DFT results

## Mg4Pt2PdAu (R-3m, no. 166), gallium-for-platinum substitution (Ga_Pt), 1 in every 8 substituted
rev-vdW-DF2 results
remark: doubtful: it includes the strain energy of another functional's geometry
substitution energy: 1.19 eV